Simulation summary

Calculations on CoSi2 [Fm-3m] (fluorite-type structure, in shear on (001) along [100], other stresses relaxed) with r²SCAN (remark: past the first instability in r2SCAN) yield a length of the most stretched Si–Si bond at 28% shear strain of 3.294 Å, a length of the most stretched Si–Si bond at 29.1% shear strain of 3.308 Å, a length of the most stretched Si–Si bond at 30.3% shear strain of 3.325 Å and a length of the most stretched Si–Si bond at 31.5% shear strain of 3.344 Å.